Within hybrid DFT (HSE06), C on N's site next to interstitial H in BN in F-43m (charge -1, spin 1/2, about Cs symmetry) (remark: this charge is never the stable one) is found to have a net spin on all the B atoms of 0.68 electrons, a net spin on all the C atoms of 0.01 electrons, a net spin on all the H atoms of 0.07 electrons and a net spin on all the N atoms of 0.23 electrons.